DFT-PBE run on LaB6(110) surface (Pm-3m, cubic), 8.8 Å thick film finished: surface energy per unit area = 2.80 J/m²
DFT (LDA) run on FeCoNi(010) surface (Imm2, orthorhombic), 8.7 Å thick film finished: surface energy per unit area = 3.06 J/m²
DFT-r2SCAN run on InGa3AsPSb2(010) surface (Cm, monoclinic), 8.4 Å thick film finished: electron affinity = 3.91 eV
LAK run on NaScO2 (R-3m), under +4.5% of biaxial strain in the (0001) plane finished: calculated largest gap near E_F = 4.677 eV, calculated energy gap between occupied and unoccupied states = 4.677 eV
DFT-PBE run on Sn5SSe4(11-20) surface (R-3m, rhombohedral), 6.3 Å thick film finished: work function φ = 4.11 eV
DFT-r2SCAN run on Ca3TiCBi2 (P-6m2, hexagonal) finished: density of states within about 0.4 eV of the Fermi energy = 0.577 states/eV per atom
DFT (LDA) run on ScAlN2 (P-6m2), neutral Al vacancy, 48-atom cell finished: mean radial displacement of the defect's first coordination shell (positive outward) = 0.334 Å, maximum atomic displacement in the host lattice = 0.419 Å
DFT-PBE run on GaAlPSb (R3m, rhombohedral) (remark: without LO-TO splitting) finished: top zone-centre optical mode = 362 cm⁻¹
PBE+D3 run on CsCaBr3 (P63/mmc, hexagonal), neutral Ca vacancy, simulation box of 30 atoms (remark: doubtful: the cell's symmetry or starting geometry may have kept it from a lower structure) finished: maximum atom-resolved spin moment = 0.166 μB
DFT-r2SCAN run on B1 ScN, neutral Sc vacancy, simulation box of 32 atoms finished: density of states within about 0.4 eV of the Fermi energy = 0.257 states/eV per atom
EAM (force field) run on 2H-Au(0001) surface, 21.9 Å thick film finished: surface energy per unit area = 0.78 J/m²; vs expt.: Au (Fm-3m): mean surface energy = 1.41 J/m² (near melting point)
DFT-PBEsol run on α-Fe finished: K_0 = 225 GPa; vs expt.: bulk modulus = 170 GPa (293 K)
MACE-MPA-0 (machine-learned potential) run on AuIn4 (Ccce, orthorhombic) (remark: without LO-TO splitting) finished: top zone-centre optical mode = 126 cm⁻¹
DFT-PBEsol run on Cd2Zn3S3Te2 (R3m, rhombohedral), neutral Te vacancy (site 2 of 2), vs. pure elements, 30 atoms/cell finished: formation energy E_f = 2.88 eV
DFT (LDA) run on ZnSnN2 (R3m), neutral Zn vacancy, 28-atom cell (remark: doubtful: the moment doesn't fit the electron count, so bands are partly filled on this k-mesh) finished: total spin magnetic moment of the cell = 1.212 μB, maximum atom-resolved spin moment = 0.208 μB
vdW-DF-cx run on Fe7Co4Ni3 (P4/mmm, tetragonal), Zn on the Fe site (site 3 of 4), 14.3% Zn doping finished: density of states within about 0.4 eV of the Fermi energy = 0.963 states/eV per atom, spin polarization near the Fermi level = -63.60 %, total spin magnetic moment of the cell = 24.75 μB, maximum atom-resolved spin moment = 2.733 μB